Relaxed structures from a DFT study of a Ga vacancy near the interface of HfO2 on GaN(0001)

They can include metastable forms and reference structures, such as a clean host or a free molecule. Learned potentials proposed many of the starting structures, and made any amorphous part.

A periodic cell (Ga149H8Hf72N150O146, charge -2, net moment 1 μB), relaxed in HSE06:
525
Lattice="11.037 11.47 0 -11.92 11.47 0 0.3635 -0.1144 23.3649" pbc="T T T"
N -6.171 14.915 0.036
N 0.661 1.753 0.107
N -2.449 2.698 0.065
N -10.487 10.285 0.099
N -5.161 11.918 0.118
N 6.317 11.964 0.076
N 5.375 14.935 0.08
N -1.658 19.352 0.077
N -6.588 6.479 0.24
N -1.249 7.927 0.195
N -4.464 8.703 0.241
N 7.037 8.682 0.242
N 0.975 10.331 0.177
N -2.908 14.087 0.193
N 2.179 15.498 0.159
N -0.904 16.215 0.207
N -3.447 5.711 0.298
N 4.912 6.474 0.344
N -7.327 9.404 0.25
N 4.178 9.422 0.259
N 9.374 11.007 0.298
N 0.168 13.221 0.272
N -3.891 17.147 0.329
N 1.406 18.517 0.265
N -2.124 10.992 0.392
N -8.249 12.515 0.354
N 3.244 12.518 0.376
N 1.857 7.269 0.532
Ga -0.647 3.087 0.724
Ga 4.356 4.659 0.719
Ga -4.37 15.3 0.75
Ga 0.093 19.931 0.703
Ga -3.061 20.598 0.701
Ga -3.877 3.853 0.759
Ga -1.596 6.133 0.828
Ga -2.656 9.147 0.796
Ga 5.888 10.128 0.827
Ga -8.696 10.671 0.769
Ga 2.801 10.663 0.793
Ga 8.097 12.409 0.754
Ga -6.51 13.151 0.821
Ga 3.974 16.11 0.753
Ga -2.069 17.613 0.84
Ga 0.484 8.575 0.852
Ga -5.628 10.135 0.88
Ga -11.767 11.529 0.909
Ga -3.413 12.355 0.865
Ga 4.983 13.167 0.85
Ga -9.621 13.826 0.907
Ga 0.838 16.741 0.881
Ga -4.813 6.923 0.981
Ga -7.934 7.67 0.986
Ga -0.312 11.524 1.003
Ga 1.849 13.736 0.984
Ga -1.162 14.45 0.952
Ga -5.229 18.394 1.008
Ga 3.617 7.725 1.062
N -0.75 3.117 2.712
N -3.874 3.875 2.741
N 4.468 4.63 2.728
N 8.067 12.313 2.726
N 0.079 19.922 2.717
N -3.003 20.675 2.717
N 0.099 0.044 2.82
N 2.306 2.353 2.822
N -1.67 6.148 2.773
N 0.495 8.5 2.821
N -2.592 9.196 2.781
N -5.65 10.026 2.825
N 5.859 10.051 2.802
N -8.743 10.731 2.758
N 2.746 10.736 2.792
N -3.441 12.279 2.813
N -6.523 13.063 2.775
N 4.965 13.074 2.792
N -4.338 15.329 2.756
N 4.029 16.101 2.753
N 0.934 16.83 2.828
N -2.119 17.62 2.803
N 1.413 5.446 2.864
N -4.786 6.913 2.883
N 6.709 6.92 2.911
N -7.891 7.684 2.891
N -0.361 11.501 2.912
N 1.859 13.789 2.901
N -1.232 14.538 2.889
N 3.625 7.722 2.957
Ga 0.531 1.845 3.416
Ga -2.517 2.618 3.365
Ga 2.703 4.179 3.393
Ga -0.305 4.898 3.384
Ga -3.422 5.637 3.429
Ga 1.813 7.186 3.437
Ga -1.252 7.942 3.423
Ga -4.341 8.722 3.446
Ga 7.163 8.738 3.413
Ga -7.421 9.488 3.428
Ga -10.498 10.212 3.399
Ga -2.145 10.969 3.449
Ga 9.348 10.986 3.37
Ga -5.208 11.799 3.441
Ga 6.313 11.815 3.409
Ga -8.295 12.522 3.387
Ga 3.208 12.506 3.432
Ga -3.023 14.062 3.443
Ga -6.117 14.856 3.387
Ga 5.392 14.86 3.392
Ga 2.289 15.589 3.45
Ga -3.879 17.098 3.442
Ga 1.355 18.634 3.424
Ga -1.687 19.421 3.385
Ga -6.563 6.391 3.45
Ga 4.922 6.388 3.45
Ga 4.099 9.515 3.454
Ga 0.994 10.233 3.477
Ga 0.084 13.281 3.515
Ga -0.824 16.336 3.466
N -2.546 2.581 5.341
N 9.349 10.979 5.336
N -8.306 12.505 5.341
N 5.39 14.826 5.35
N 0.513 1.817 5.365
N 2.729 4.112 5.377
N -0.374 4.869 5.377
N -3.446 5.64 5.382
N -6.55 6.4 5.394
N 4.933 6.398 5.401
N 1.831 7.19 5.421
N -1.258 7.928 5.388
N -4.339 8.696 5.397
N 7.153 8.704 5.376
N -7.424 9.455 5.378
N 4.075 9.477 5.404
N -10.52 10.209 5.36
N 0.969 10.225 5.425
N -2.138 10.97 5.401
N -5.212 11.751 5.383
N 6.29 11.767 5.36
N 3.188 12.51 5.38
N 0.072 13.28 5.447
N -3.014 14.038 5.404
N -6.101 14.819 5.351
N 2.285 15.583 5.4
N -0.818 16.336 5.418
N -3.89 17.099 5.397
N 1.377 18.628 5.383
N -1.696 19.4 5.358
Ga 0.072 0.025 5.971
Ga 2.29 2.321 5.958
Ga -0.795 3.098 6.015
Ga -3.873 3.848 5.982
Ga 4.49 4.615 5.991
Ga 1.395 5.388 5.988
Ga -1.679 6.141 6.022
Ga -4.779 6.91 6.017
Ga 6.699 6.919 6.005
Ga -7.887 7.673 5.997
Ga 3.605 7.684 6.005
Ga 0.503 8.436 6.039
Ga -2.578 9.191 6.045
Ga 8.91 9.207 6.011
Ga -5.665 9.965 6.014
Ga 5.84 9.98 6.008
Ga -8.754 10.725 5.984
Ga 2.742 10.728 6.024
Ga -0.375 11.485 6.032
Ga -3.452 12.248 6.027
Ga 8.052 12.265 5.985
Ga -6.543 13.026 5.966
Ga 4.96 13.029 5.971
Ga 1.856 13.782 5.998
Ga -4.34 15.317 6.007
Ga 4.062 16.085 5.997
Ga 0.946 16.848 6.026
Ga -2.134 17.625 6.026
Ga 0.056 19.903 6.009
Ga -1.255 14.557 6.054
N 0.064 0.017 7.928
N 2.284 2.291 7.906
N -3.874 3.831 7.935
N 4.499 4.602 7.934
N -8.761 10.702 7.93
N 8.039 12.232 7.944
N -6.535 12.99 7.905
N 4.955 12.997 7.911
N 1.845 13.767 7.937
N 4.064 16.071 7.934
N -0.797 3.077 7.993
N 1.385 5.364 7.97
N -1.696 6.132 7.985
N -4.789 6.902 7.977
N 6.688 6.909 7.97
N 3.594 7.665 7.97
N 0.486 8.421 7.997
N -2.583 9.186 8
N 8.901 9.194 7.971
N -5.673 9.939 7.959
N 5.819 9.95 7.955
N 2.726 10.71 7.964
N -0.381 11.483 7.979
N -3.453 12.219 7.979
N -1.25 14.546 8.023
N -4.33 15.298 7.957
N 0.939 16.831 7.985
N -2.144 17.607 7.985
N 3.142 19.125 7.955
N 0.043 19.883 7.964
Ga 2.732 4.073 8.517
Ga -8.302 12.494 8.522
Ga 3.188 12.502 8.539
Ga -6.111 14.769 8.524
Ga 5.388 14.776 8.523
Ga 2.297 15.548 8.528
Ga 0.5 21.68 8.543
Ga 0.54 1.779 8.577
Ga -0.375 4.874 8.632
Ga -3.464 5.619 8.592
Ga 4.914 6.387 8.586
Ga 1.828 7.15 8.591
Ga -4.349 8.69 8.643
Ga 7.137 8.693 8.628
Ga -7.435 9.435 8.588
Ga 4.058 9.442 8.597
Ga 0.951 10.213 8.579
Ga 9.359 10.965 8.622
Ga -5.232 11.713 8.588
Ga 6.268 11.722 8.576
Ga 0.095 13.251 8.601
Ga -3.029 13.998 8.589
Ga 8.465 14.005 8.572
Ga -0.832 16.347 8.642
Ga -3.917 17.095 8.589
Ga 4.472 17.858 8.584
Ga 1.379 18.623 8.59
Ga -1.724 19.385 8.642
Ga -1.279 7.908 8.658
Ga -2.124 10.956 8.653
N 2.762 4.035 10.449
N -8.283 12.476 10.441
N -6.107 14.732 10.441
N 5.391 14.746 10.443
N 0.565 1.77 10.549
N -3.496 5.598 10.543
N 4.876 6.371 10.549
N -7.454 9.421 10.54
N 0.948 10.21 10.511
N -5.229 11.681 10.529
N 6.263 11.691 10.518
N 3.194 12.498 10.458
N 8.456 13.967 10.539
N 2.325 15.525 10.453
N -3.949 17.07 10.538
N 4.437 17.846 10.541
N 0.49 21.667 10.473
N -0.379 4.868 10.646
N 1.799 7.127 10.57
N -1.292 7.892 10.615
N -4.365 8.693 10.593
N 7.117 8.691 10.579
N 4.035 9.434 10.551
N -2.101 10.948 10.614
N 9.371 10.954 10.586
N 0.119 13.246 10.567
N -3.033 13.957 10.557
N -0.835 16.339 10.648
N 1.348 18.598 10.558
N -1.744 19.365 10.6
Ga -4.378 15.261 11.04
Ga 2.371 2.27 11.105
Ga -0.801 3.036 11.063
Ga 4.517 4.539 11.085
Ga 1.471 5.283 11.096
Ga -4.814 6.906 11.137
Ga 6.659 6.91 11.143
Ga 0.475 8.455 11.115
Ga -8.78 10.719 11.066
Ga 2.718 10.738 11.092
Ga -6.537 12.976 11.149
Ga 4.951 12.984 11.13
Ga 1.92 13.764 11.108
Ga -1.253 14.507 11.071
Ga 7.12 15.261 11.069
Ga 4.089 16.017 11.074
Ga 1.014 16.76 11.085
Ga 0.023 19.921 11.105
Ga 3.559 7.668 11.178
Ga 11.139 11.448 11.221
Ga -0.336 11.455 11.248
Ga -3.491 12.141 11.171
Ga 7.999 12.16 11.168
Ga 3.108 19.13 11.177
Ga -1.777 6.134 11.318
Ga -2.601 9.17 11.349
Ga 8.874 9.18 11.329
Ga -5.719 9.95 11.266
Ga 5.776 9.955 11.251
Ga -2.235 17.61 11.313
O -0.878 2.756 12.902
O 2.067 5.239 12.887
H -2.629 9.259 12.902
H 8.827 9.288 12.886
O -8.983 10.947 12.856
O 2.554 11.002 12.889
O -6.592 12.742 12.939
O 4.892 12.761 12.912
O -1.334 14.214 12.91
O -4.41 15.119 12.901
O 7.102 15.128 12.937
O -7.128 15.663 12.89
O 4.353 15.696 12.891
O 1.56 16.704 12.889
O -5.085 6.876 12.967
O 6.389 6.894 12.976
O 0.635 8.596 12.98
O -9.401 13.792 12.987
O 1.997 13.917 12.984
O 0.159 20.033 12.974
O -2.22 6.244 13.097
O 3.36 7.864 13.056
O -5.865 9.918 13.124
O 5.66 9.916 13.111
O -11.582 11.479 13.081
O -0.078 11.504 13.118
O -3.649 12.039 13.097
O 7.838 12.078 13.09
O -2.684 17.731 13.084
O 2.911 19.285 13.05
Hf 1.504 6.976 13.866
Hf -3.123 13.895 13.877
Hf 8.412 13.903 13.936
Hf 1.014 18.433 13.884
Hf 0.674 1.846 13.957
Hf -5.072 5.076 14.043
Hf 0.246 13.348 13.965
Hf -5.507 16.546 14.042
Hf -8.029 12.241 14.136
Hf -6.395 7.996 14.159
Hf 5.077 7.983 14.191
Hf 3.573 12.227 14.211
Hf 2.837 15.723 14.235
Hf 3.332 4.253 14.29
Hf -10.264 10.124 14.336
Hf 1.285 10.146 14.323
O 4.672 5.996 14.561
Hf -4.633 10.99 14.62
Hf 6.846 10.985 14.564
O 4.252 17.471 14.598
O -0.04 5.919 14.656
O -0.538 17.404 14.717
O -4.659 8.924 14.913
Hf -2.013 6.114 15.03
O 6.713 8.96 15.031
O -2.947 15.532 15.018
Hf -2.556 17.655 15.04
O 1.497 3.369 15.074
O -2.361 4.057 15.064
O -10.067 12.214 15.143
O 1.502 12.265 15.139
O -8.422 10.411 15.174
O 3.123 10.406 15.229
O 0.985 14.814 15.198
O -0.982 1.633 15.275
O -1.467 13.245 15.322
O 3.499 13.995 15.331
O 2.379 5.79 15.354
O 1.435 8.237 15.428
O -7.996 13.922 15.443
O 1.94 17.224 15.376
O 1.038 19.689 15.414
O -6.364 11.811 15.477
O 5.274 11.926 15.46
O -4.146 13.178 15.538
O -4.022 6.263 15.572
O 7.499 13.241 15.645
O -4.56 17.68 15.575
O -5.965 15.479 15.657
O 5.664 15.471 15.699
O -0.088 10.186 15.788
O -2.953 10.628 15.845
O -0.632 21.51 15.782
O 8.398 10.647 15.938
O 4.223 8.216 16.086
O -7.197 8.326 16.06
Hf 0.683 4.8 16.3
O -1.781 7.853 16.305
O -2.343 19.367 16.268
Hf 0.192 16.315 16.36
Hf -3.721 8.679 16.628
Hf -1.305 11.567 16.588
Hf -6.025 13.652 16.593
Hf 7.708 8.809 16.736
Hf 10.224 11.513 16.662
Hf 5.699 13.608 16.724
Hf -2.702 14.584 16.847
Hf -2.102 3.054 16.941
O -1.377 5.118 16.908
Hf 2.944 6.93 16.949
Hf -7.335 10.358 16.87
Hf 2.126 13.599 16.903
O -2.024 16.719 16.86
Hf 2.548 18.48 16.901
Hf -9.523 13.551 17.047
Hf 3.851 10.041 17.117
O -5.282 10.093 17.052
Hf 0.086 8.57 17.18
O 4.106 17.101 17.208
Hf -0.446 19.923 17.195
O 0.044 3.174 17.285
Hf -4.924 5.366 17.324
O 4.52 5.673 17.271
O 5.898 9.995 17.268
O 0.419 18.005 17.341
O 2.342 4.288 17.414
O 0.704 6.531 17.408
Hf -5.455 16.847 17.421
O 1.846 15.584 17.462
O 0.84 0.862 17.588
O 0.393 12.772 17.584
O -4.497 14.925 17.553
O 7.115 14.95 17.631
O -8.321 12.02 17.686
O -4.847 7.429 17.812
O 2.162 8.815 17.806
O 3.093 11.932 17.76
O -0.727 15.112 17.761
O 1.636 20.261 17.786
O 6.776 7.381 17.899
O 4.104 14.292 17.915
O 9.331 12.793 18.033
O -2.216 12.852 17.973
O -7.417 14.377 18.018
O -0.943 10.174 18.084
O -5.834 12.281 18.204
O -1.444 21.484 18.175
O 5.733 12.376 18.416
O -3.414 9.411 18.615
O -3.023 6.021 18.713
O 7.986 9.515 18.694
Hf -1.103 5.84 18.803
O -7.077 9.727 18.835
Hf 3.344 16.094 18.875
Hf -1.696 16.91 18.911
O -3.612 17.18 18.933
Hf 3.595 4.626 19.007
O 2.961 6.595 18.953
O 2.64 18.068 18.979
Hf 0.035 2.116 19.099
O 4.223 9.609 19.13
Hf -5.178 10.525 19.103
O -1.191 18.894 19.058
O 2.115 2.514 19.202
O -0.57 7.815 19.16
Hf 6.156 10.443 19.244
Hf -0.658 13.545 19.157
O 5.441 16.37 19.237
O -1.297 3.783 19.345
O -6.263 16.504 19.365
Hf -8.603 8.649 19.645
Hf 3.917 12.799 19.553
Hf -7.36 12.955 19.568
O 2.381 14.322 19.618
Hf -3.969 7.524 19.692
O -2.004 15.014 19.752
Hf -4.322 18.914 19.794
Hf -1.866 10.192 19.87
Hf 9.52 10.346 19.924
Hf 2.788 8.322 19.985
O -9.495 10.236 20.224
O -0.588 11.816 20.213
O -5.559 13.89 20.203
O -0.174 0.456 20.301
O 1.846 9.983 20.443
O -3.472 11.444 20.364
O -5.18 8.979 20.525
O 7.856 11.512 20.478
O 6.296 8.821 20.551
O -6.132 11.607 20.724
O 5.105 14.011 20.707
O -7.705 14.811 20.672
O 2.186 4.83 20.771
O -2.545 8.398 20.773
O 5.185 11.558 20.772
O -2.913 19.94 20.778
O -1.343 5.818 20.933
O 1.07 16.381 20.925
O 0.949 19.131 20.922
O 0.223 2.872 21.104
O -8.918 12.519 21.146
Hf -5.676 15.674 21.113
O 3.647 16.258 21.07
O -1.764 17.224 21.087
O -7.478 7.777 21.173
O 2.409 12.562 21.235
O -0.195 14.147 21.172
O 7.538 14.819 21.181
Hf 5.719 15.891 21.159
Hf -1.051 19.158 21.205
O -4.695 6.451 21.276
O -5.103 17.799 21.335
O -0.941 21.192 21.274
Hf 2.28 2.905 21.44
O 1.24 7.282 21.376
O 3.914 7.544 21.37
Hf -0.685 7.749 21.407
Hf -4.589 12.66 21.444
Hf 6.637 12.754 21.447
Hf -1.48 3.862 21.48
O -0.628 9.754 21.455
Hf -10.526 11.151 21.474
Hf 0.93 11.173 21.535
Hf 1.729 14.6 21.537
O -3.841 14.925 21.535
Hf 2.255 17.77 21.644
Hf -1.825 15.304 21.761
Hf 5.614 7.91 22.184
Hf -5.773 8.076 22.184
Hf 1.713 5.603 22.595
H -3.173 5.81 22.669
H -1.678 10.846 22.745
H 9.811 10.889 22.651
H -7.949 12.413 22.698
H 3.511 12.43 22.722
H -3.662 17.232 22.701
N -0.129 4.749 23.208
N 2.978 3.92 23.298
